{"formula": "InGaZnO4 quenched into the amorphous state at 270 K ps⁻¹", "case": "In atom (bonded to 5 O; 2.72 Å from the defect) at interstitial H (charge -1; as H on metal; nearest metals Zn at 1.6 Å, Zn at 1.8 Å, In at 2.7 Å, Zn at 3.2 Å and Zn at 3.6 Å)", "xc": "DFT-r2SCAN", "remark": "such values missed their lab check, which had only other elements; a learned potential made the glass; the structure isn't a minimum in HSE06; usually not the lowest form at this charge", "quadrupole coupling constant C_Q of ¹¹⁵In [MHz]": 184, "EFG asymmetry parameter η": 0.67}